First-principles data

a-HfO2, one Ar atom, guest in the most stable position of one cell, its centre 0.94 Å from the nearest atom of the empty glass, nearest guest–host pair Ar–O at 2.66 Å by r2SCAN+rVV10 (remark: not checked against measurements; a learned potential made the glass; bonds of the glass change) => solution energy (from the free gas, negative if bound) 2.12 eV, zero-point correction to the solution energy 0.03 eV
NbC in Fm-3m, interstitial Ru by RPBE on r2SCAN geometries (remark: not checked against measurements; the ideal crystal is unstable in this method) => solution energy (against bulk Ru) 7.51 eV
nickel silicide (NiSi) in Pnma, orthorhombic, V_Ni–B complex, B coordination: 4 Si + 1 Ni, vacancy E_f included, B ref.: B2H6 with H2 evolved, Ni ref.: pure element by RPBE on rescaled r2SCAN geometries (remark: not checked against measurements) => solution energy (without zero-point energy) 3.00 eV, solution energy (with zero-point energy from r2SCAN) 2.67 eV
Ir in Fm-3m, cubic, H–vacancy complex, H coordination: 3 Ir, incl. E_f(vacancy), H source: H2 gas by r2SCAN+rVV10 on rescaled r2SCAN geometries (remark: not checked against measurements) => solution energy (without zero-point energy) 1.83 eV, solution energy (with zero-point energy from r2SCAN) 1.87 eV